First-principles data

A (11-28) slab of Ru$_{2}$B$_{3}$ (P6$_{3}$/mmc) was studied in LDA, where its E$_{surf}$ equals 3.52 J/m^2. Within r²SCAN, against HSE06's band edges, Cr incorporated on the Si sublattice in beta-SiC is found to have a donor energy level below the bottom of the conduction band of 1.64 eV and an ionisation energy of the defect's deepest level with respect to the closer band edge of 0.59 eV. ZrSn(BO$_{3}$)$_{2}$ (R-3) was studied in r2SCAN, where its magnetization M equals 0.00 μB/atom. The (311) surface of RhPtBe2 (Fm-3m) was studied in r2SCAN, where its WF equals 4.59 eV.